Simulation summary

## L12 HfAl3, partner: sapphire(0001), face: (1 1 1)
a learned potential, on a structure that it relaxed and DFT didn't results
adhesion energy per unit area on α-Al2O3(0001) from a machine-learned interatomic potential (MLIP-optimized geometry, no DFT optimization): 0.87 J m⁻²

## GdIr2Si2 in P4/nmm, partner: sapphire(0001), face: (1 0 0)
a learned potential, on a structure that it relaxed and DFT didn't results
adhesion energy per unit area on α-Al2O3(0001) from a machine-learned interatomic potential (MLIP-optimized geometry, no DFT optimization): 1.52 J m⁻²
adhesion-to-cohesion ratio on sapphire(0001) from a machine-learned interatomic potential (structure optimised by the potential, not by DFT): 0.36
γ_int with sapphire(0001) (MLIP energy and geometry, not DFT-relaxed): 2.57 J m⁻²